DFT results

Cu<sub>4</sub>FeS<sub>4</sub> [I-42m, #121] by r2SCAN → shear modulus 34.9 GPa, Young's modulus 92.1 GPa, Poisson ratio 0.32, density 4.86 g/cm³, hydrostatic bulk modulus 85.4 GPa, universal anisotropy index 0.31
LaPdAl11 [C2/m] by r2SCAN → shear modulus 39.7 GPa, Young's modulus 104 GPa, Poisson ratio 0.31, density 3.98 g/cm³, hydrostatic bulk modulus 87.8 GPa, universal anisotropy index 0.77
Bi<sub>3</sub>MnO<sub>7</sub> [Pm, #6] by r²SCAN+U → shear modulus 49.7 GPa, Young's modulus 126 GPa, Poisson ratio 0.27, density 8.65 g/cm³, hydrostatic bulk modulus 89.8 GPa, universal anisotropy index 0.49
monoclinic aluminum orthoniobate by r2SCAN → shear modulus 82.4 GPa, Young's modulus 216 GPa, Poisson ratio 0.31, density 4.33 g/cm³, hydrostatic bulk modulus 192 GPa, universal anisotropy index 0.44
SrMg<sub>5</sub>In<sub>2</sub> [Immm, #71] by r2SCAN → shear modulus 21.9 GPa, Young's modulus 55.0 GPa, Poisson ratio 0.25, density 3.42 g/cm³, hydrostatic bulk modulus 37.2 GPa, universal anisotropy index 1.0
Fe2NbGe [Fm-3m] by r2SCAN → shear modulus 89.4 GPa, Young's modulus 229 GPa, Poisson ratio 0.28, density 8.72 g/cm³, hydrostatic bulk modulus 175 GPa, universal anisotropy index 0.19
Cs<sub>2</sub>KCrH<sub>6</sub> [Fm-3m, #225] by r2SCAN → shear modulus 14.6 GPa, Young's modulus 35.9 GPa, Poisson ratio 0.23, density 3.39 g/cm³, hydrostatic bulk modulus 22.3 GPa, universal anisotropy index 0.05
PdC10N2H10Cl6 [P-1] by r²SCAN+rVV10 → shear modulus 4.4 GPa, Young's modulus 11.9 GPa, Poisson ratio 0.36, density 2.05 g/cm³, hydrostatic bulk modulus 12.0 GPa, universal anisotropy index 8.8
LaSb<sub>3</sub> [Pm-3m, #221] by r²SCAN+rVV10 → shear modulus 16.3 GPa, Young's modulus 45.2 GPa, Poisson ratio 0.38, density 7.51 g/cm³, hydrostatic bulk modulus 64.0 GPa, universal anisotropy index 2.7
La<sub>2</sub>Ni<sub>4</sub>AlGe<sub>3</sub> [P-4m2, #115] by r2SCAN → shear modulus 46.2 GPa, Young's modulus 123 GPa, Poisson ratio 0.33, density 7.35 g/cm³, hydrostatic bulk modulus 118 GPa, universal anisotropy index 0.59
LiCo(SO4)F [P-1] by r²SCAN+U → shear modulus 31.3 GPa, Young's modulus 81.2 GPa, Poisson ratio 0.30, density 3.39 g/cm³, hydrostatic bulk modulus 64.0 GPa, universal anisotropy index 0.82
Y2ScZn3 [P4/mmm] by r2SCAN → shear modulus 40.7 GPa, Young's modulus 103 GPa, Poisson ratio 0.26, density 5.47 g/cm³, hydrostatic bulk modulus 70.6 GPa, universal anisotropy index 0.75
Cs3AuCl2 [Immm] by r²SCAN+rVV10 → shear modulus 5.7 GPa, Young's modulus 15.2 GPa, Poisson ratio 0.32, density 4.32 g/cm³, hydrostatic bulk modulus 14.5 GPa, universal anisotropy index 6.6
Sr2AuAl6Si4 [R-3m] by r2SCAN → shear modulus 44.2 GPa, Young's modulus 110 GPa, Poisson ratio 0.24, density 3.83 g/cm³, hydrostatic bulk modulus 70.5 GPa, universal anisotropy index 0.40
RhPt<sub>9</sub>Al<sub>2</sub> [P4/mmm, #123] by r2SCAN → shear modulus 81.3 GPa, Young's modulus 220 GPa, Poisson ratio 0.35, density 17.8 g/cm³, hydrostatic bulk modulus 250 GPa, universal anisotropy index 0.28
PdTeS [C2/m] by r2SCAN → shear modulus 23.9 GPa, Young's modulus 61.6 GPa, Poisson ratio 0.29, density 6.52 g/cm³, hydrostatic bulk modulus 42.0 GPa, universal anisotropy index 2.2